Computed values

## a-InGaZnO$_{4}$ at a low density of 5.24 g/cm³, Ga atom (neighbours O at 1.82, 1.83 and 1.83 Å; nearest metal Zn at 2.77 Å; 1.51 Å from the defect) with the most spin in its sphere at an O vacancy (charge +1; the missing O was bonded to 1 Ga and 2 Zn; nearest metals Ga at 1.5 Å, Zn at 1.8 Å, Zn at 2.1 Å, Zn at 3.4 Å and Ga at 3.6 Å)
r2SCAN results
remark: a learned potential made the glass; this form is never the stable one in HSE06
net s spin on the atom (in its PAW sphere): 0.049 electrons
net p spin on the atom (in its PAW sphere): 0.074 electrons
net d spin on the atom (in its PAW sphere): 0.015 electrons